{"compound": "K2Li2RhO4 (potassium lithium rhodium oxide)", "space_group": "C2/m, #12", "method": "HSE06", "largest spin moment on one atom [μB]": 0.619}